Task: estimate the r2SCAN result for a N interstitial defect (N(i)) in ZrO2 [P4_2/nmc] (remark: this charge state isn't settled).
Answer: shortest N–O bond length, q = +5 1.38 angstrom